gas-phase reaction between MoOCl4 and HCOOH yielding the addition product Mo(HCOO)(OH)Cl4
functional: r2SCAN-D4//ωB97X-D3(BJ)
remark: not checked against measurements
enthalpy of the singlet transition state relative to the separated reactants at 298 K: 70.6 kJ/mol

wurtzite AlN with Li on 4.17% of the cation sites and Si on 8.33% of the cation sites, stress-free, one quasi-random Al42Si4Li2N48 cell, uniform polarization reversal through the layered hexagonal structure
functional: DFT (PBEsol)
remark: the same calculation in r2SCAN+rVV10 missed its lab check; real films switch at far lower fields
ideal coercive field from the steepest point of the switching energy profile, forward: 27.5 MV/cm
backward intrinsic coercive field (maximum-slope estimate from the switching path): 27.7 MV/cm

reaction Ru(chd)(CO)3* → Ru(cyclo[CH2CHCHCHCHCH])(CO)3* + H* on Ru(10-15) precovered with 11.8 H per nm², 1.69 nm² cell, chd: 1,3-cyclohexadiene
functional: optB88-vdW//rev-vdW-DF2
remark: the same calculation in rev-vdW-DF2 missed its lab check on clean surfaces' barriers
transition-state energy referenced to the vapour-phase reactant: -1.46 eV

individual Na atom on the (100) surface of Ir
functional: r2SCAN+rVV10
shortest distance to an Ir atom at the transition state of the lowest-barrier hop: 2.92 Å
saddle-point height over the outermost atom of the clean surface, lowest-energy hopping path: 2.57 Å
Bader charge at the saddle point of the lowest-barrier hop: 0.87 e
magnitude of the adatom's Hirshfeld spin moment at the transition state of the lowest-barrier hop: 0.00 μ_B

EtOH adsorbed on α-quartz SiO2(0001) with 9.7 F per nm², coverage 0.70 × 10¹⁴ cm⁻², molecular state
functional: HSE06-D3//r2SCAN+rVV10
remark: not checked against measurements
ΔE_ads (negative means binding): -0.41 eV

6-cation-layer free-standing (-201) slab of C2/m θ-Al2O3, orientation referred to a 11.8 Å × 2.9 Å × 5.6 Å cell, 2×1 periodic cell, after adsorption of 2 H2O per 41 Å² on each face
functional: r2SCAN+rVV10
remark: the same calculation in HSE06 missed its lab check; sensitive to the arrangement of H; the k-mesh can miss a band edge
ionization energy from the bulk VBM averaged over both surfaces: 8.04 eV

hydroxylated m-ZrO2 (001) surface, bridging OH density 7.5 nm⁻², following replacement of 7.5 OH nm⁻² by Cl, surface area of 1.07 nm² per cell
functional: r2SCAN+rVV10
remark: from a provisional projection
⟨ICOHP⟩ of Cl–Zr bonds, added Cl bound to 2 Zr: -3.00 eV
mean chlorine–zirconium bond order (ICOBI) for added chlorine bound to 2 Zr: 0.48

gas-phase dissociation TeMe(NiPr2)⁻ (in loosely held pieces) → Te(NiPr2)⁻ + CH3
functional: ωB97M-V//ωB97X-D3(BJ)
remark: not checked against measurements
E_diss at 0 K: 0.93 eV

the reaction MoOCl4* → MoOCl3* + Cl* on Mo(321) precovered with 16.2 B per nm², 1.11 nm² cell
functional: optB88-vdW//rev-vdW-DF2
remark: the same calculation in rev-vdW-DF2 missed its lab check on clean surfaces' barriers; the search may have missed a lower arrangement of the layer
transition-state energy referenced to the vapour-phase reactant: -3.85 eV
ETS(covered) − ETS(clean), both relative to the gas phase: 2.86 eV

wurtzite gallium nitride, manganese–vacancy defect pair (Mn_Ga–v_N), overall spin moment 4 μB when the defect charge is +1, 5 μB when it is 0, metastable arrangement when it is +1
functional: HISS + one-dimensional multiphonon theory with HSE06 coupling
remark: the carrier changes its orbital on the way; from an extrapolated curve; such values missed their lab check badly, and real capture can be far faster
direct multiphonon hole capture cross-section at room temperature, charge state 0: 4.8e-17 cm²

amorphous Ga-Zn oxide (Ga:Zn = 1:1), O atom (bonded to 2 Ga and 1 Zn; 3.15 Å from the defect) at an O vacancy (charge +2; the missing O was bonded to 3 Ga; nearest metals Ga at 1.8 Å, Ga at 1.8 Å, Ga at 2.3 Å, Zn at 3.3 Å and Zn at 3.4 Å)
functional: DFT (r2SCAN)
remark: such values missed their lab check; a learned potential made the glass; includes a lasting rearrangement of the glass; the sign means little, as η is near 1
oxygen-17 quadrupolar coupling C_Q: 5.39 MHz
asymmetry parameter of the nuclear quadrupole interaction: 0.94

zirconium carbide (Fm-3m, No. 225), cadmium on the zirconium site
functional: PBEsol on r2SCAN geometries
remark: not checked against measurements
defect formation energy of dissolved Cd, chemical potentials fixed by bulk Cd and bulk Zr: 7.01 eV

gas-phase ion-pair formation e⁻ + BCl2(acac) → BCl2⁺ + acac⁻ + e⁻, acac: acetylacetonato
functional: CCSD(T)//ωB97X-D3(BJ)
remark: not checked against measurements
thermodynamic energy threshold E_thr at 0 K: 10.33 eV

Si2H6* → SiH3SiH2* + H* elementary reaction on Si-terminated PtSi ((011) facet, axes b < a < c) with an Si precoverage of 15.8 per nm², in-plane cell area 1.58 nm²
functional: harmonic transition-state theory on optB88-vdW//rev-vdW-DF2
remark: the same calculation in rev-vdW-DF2 missed its lab check on clean surfaces' barriers; the search may have missed a lower arrangement of the layer
log10 of the forward rate constant in s⁻¹ at 200 °C: 4.1
log10 of the forward rate constant in s⁻¹ at 300 °C: 5.3
log10 of the forward rate constant in s⁻¹ at 400 °C: 6.2
log10 γ at 300 °C, γ = reaction probability per gas-surface collision: -5.5

tungsten (Im-3m, No. 229), Re randomly substituted for W, 6.0 defects per 100 lattice sites, static lattice, directionally averaged
functional: LDA + Kubo-Greenwood on PBEsol geometries
remark: spin-orbit coupling, which is left out, would probably raise it
ρ0: 2.7 μΩ-cm
residual electrical resistivity normalized by defect concentration: 0.45 μΩ cm per % of sites

clean (101)-oriented anatase-type TiO2 surface, surface Ti atom (bonded to 5 O, and to O of the adsorbate; 0.7 Å below the adsorbate-free surface's top heavy atom; one of 3 alike) beside the adsorbed product of the step Ti(OiPr)4 → Ti(OiPr)3* + OiPr*, surface coverage 0.86 nm⁻²
functional: PBEsol ΔSCF on r2SCAN+rVV10 geometries
remark: its lab check passed, but had no case like this; the product may have lower forms; less sure for a transition metal in a compound
XPS chemical shift of Ti 2p3/2 from the substrate component: -0.08 eV